First-principles data

| Formula | Space group | Method | Result |
|---|---|---|---|
| tetragonal Mg3Sc4Rh intermetallic | P4/mmm | HSE06 hybrid DFT | D(E) averaged from about 0.2 eV below to about 0.2 eV above E_F 0.440 states/eV per atom; maximum site-projected spin moment 0.395 μ_B |
| NiAg4Al5 | P4/mmm | LDA (VWN) | D(E) averaged from about 0.2 eV below to about 0.2 eV above E_F 0.330 states/eV per atom |
| monoclinic PtCu2 intermetallic | C2/m | HSE06 hybrid DFT | D(E) averaged from about 0.2 eV below to about 0.2 eV above E_F 0.258 states/eV per atom |
| hexagonal aluminum phosphide (AlP2) | P6/mmm | DFT (PBEsol) | D(E) averaged from about 0.2 eV below to about 0.2 eV above E_F 0.415 states/eV per atom; average v_F 11.65 10⁵ m/s |